Calculated properties

Crystal, Symmetry, System, Functional, Result
B3AlP2Sb2, Amm2, -, r²SCAN, maximum first-shell Al–neighbour separation r_max 2.515 angstrom
Cd3SeTe2, I-4m2, (001)-plane biaxial strain: -0.8%, MACE-MPA-0 (machine-learned potential), strain energy E_s 0.472 meV per atom; mean biaxial stress (tension positive) -0.276 GPa
Tl2SbBi, P4/mmm, -, r2SCAN+D3(BJ), density of states within about 0.2 eV of the Fermi energy 0.405 states/eV per atom
ordered GaP0.625As0.375, Pm, (100)-plane biaxial strain: +0.5%, revPBE, strain energy E_s 0.509 meV per atom; mean biaxial stress (tension positive) 0.752 GPa